When a surface Si atom (bonded to 2 Si and Ge, and to O of the adsorbate; 0.6 Å below the adsorbate-free surface's top heavy atom) beside intact adsorbed acetylacetone (enol) on bare Si0.5Ge0.5(100) in the p(2×2) buckled-dimer reconstruction (surface coverage 0.82 nm⁻²) is calculated with PBEsol ΔSCF on r2SCAN+rVV10 geometries (remark: one random arrangement of the alloy), the core-level Si 2p3/2 binding energy (from the vacuum level of the adsorbate-free surface, calibrated to one measured line) is 104.87 eV and the core-level Si 2p3/2 binding-energy shift (relative to the substrate's own line) is 0.58 eV.
When a Si atom (bonded to 2 F, and to O of the surface) of intact adsorbed SiF2 on α-quartz SiO2(0001) surface at a geminal hydroxyl coverage of 9.7 nm⁻² (surface coverage 0.70 nm⁻²) is calculated with PBEsol ΔSCF on r2SCAN+rVV10 geometries (remark: its lab check passed, but had no case like this), the core-level Si 2p3/2 binding energy (from the vacuum level of the adsorbate-free surface, calibrated to one measured line) is 107.96 eV and the core-level Si 2p3/2 binding-energy shift (relative to the substrate's own line) is -0.48 eV.
When a Si atom (in C6H14NSi; bonded to 2 H and N, and to N of the surface) of reacted SiH3(NiPr2) (split into C6H14NSi (on N and Si), H (on Si) and 2 × H (on N)) on bare β-Si3N4(0001) (coverage 0.67 per nm²) is calculated with PBEsol ΔSCF on r2SCAN+rVV10 geometries (remark: its lab check passed, but had no case like this; the surface is metastable, as it has a lower form; other products may be lower), the core-level Si 2p3/2 binding energy (from the vacuum level of the adsorbate-free surface, calibrated to one measured line) is 106.43 eV and the core-level Si 2p3/2 binding-energy shift (relative to the substrate's own line) is -0.29 eV.
When a surface Si atom (bonded to H and 2 Si, and to O of the adsorbate; 1.6 Å below the adsorbate-free surface's top heavy atom) beside reacted N2O (split into N2 (with no bond to the surface) and O (on Si)) on (2×1)-reconstructed Si(100) surface with one Si–NH2 and one Si–H per dimer, all Si–NH2 on the same side of the row (surface coverage 0.85 nm⁻²) is calculated with HSE06 ΔSCF on r2SCAN+rVV10 geometries (remark: other products may be lower), the core-level Si 2p3/2 binding energy (from the vacuum level of the adsorbate-free surface, calibrated to one measured line) is 104.61 eV and the core-level Si 2p3/2 binding-energy shift (relative to the substrate's own line) is 1.26 eV.
When a Si atom (bonded to 2 H, and to O and Hf of the surface) of intact adsorbed SiH2 on hydroxylated monoclinic HfO2(-111), with 2.3 terminal OH and 2.3 bridging OH per nm² (coverage 0.76 per nm²) is calculated with PBEsol ΔSCF on r2SCAN+rVV10 geometries (remark: its lab check passed, but had no case like this), the core-level Si 2p3/2 binding energy (from the vacuum level of the adsorbate-free surface, calibrated to one measured line) is 104.94 eV.
We ran PBEsol ΔSCF on r2SCAN+rVV10 geometries on a surface Si atom (bonded to H, Si and 4 Ti; level with the adsorbate-free surface's top heavy atom) beside reacted H2Se (split into HSe (on Si and Ti) and H (on Si and Ti)) on bare C54-TiSi2(001) (coverage 0.64 per nm²) (remark: its lab check passed, but had no case like this; the thin slab distorts; the surface is metastable, as it has a lower form; other products may be lower) and found that its core-level Si 2p3/2 binding energy (from the Fermi level, calibrated to one measured line) is 99.65 eV and its core-level Si 2p3/2 binding-energy shift (relative to the substrate's own line) is 0.49 eV.